Calculated properties

NpGa2 (Fd-3m) | MACE-MPA-0 (machine-learned potential) (remark: without LO-TO splitting) | top zone-centre optical mode 214 cm⁻¹
MgZn₄S₃Se₂ (I4̄m2) | PET-MAD-S 1.6 (machine-learned potential) | K0 66 GPa
NbAgGe2 (P4/nmm) | LAK | mean density of states in a window of roughly ±0.2 eV centred on EF 0.331 states/eV per atom
Sr2PI (R-3m), on the lattice of Sr2AsI | PBEsol | mh* (harmonic average over directions) 0.703 m_e | G_VRH 17.77 GPa | Young's modulus E in the Hill approximation 43.63 GPa | elastic modulus C11 56.98 GPa | elastic modulus C12 14.09 GPa